| formula | case | theory | remark | I_IR per cell (in-plane, x + y) [km/mol] |
|---|---|---|---|---|
| Q³ α-cristobalite SiO2(101) surface (4.9 SiOH nm⁻²) | band of the symmetric C-H stretch of CH3 bonded to N (6 modes per cell) at the reacting site after the step O-H* + HfCp(NMe2)3 → O-Hf(NMe2)3* + CpH, in-plane cell area of 1.6 nm² | PBEsol | not checked against measurements; the product may have lower forms; rough, from few k-points | 510 |